{"formula": "hydroxylated β-Ga2O3(010), with 5.8 terminal OH and 5.8 bridging OH per nm²", "case": "reaction O-H* + GaMe2(OiPr) → O-GaMe(OiPr)* + CH4 (first ligand exchange), 1.37 nm² cell", "xc": "r2SCAN+rVV10", "remark": "other bonds change too", "Bader charge of reacting H (TS) [e]": 0.47, "Bader charge of reacting Ga (TS) [e]": 1.65, "Bader charge of reacting C (TS) [e]": -0.51}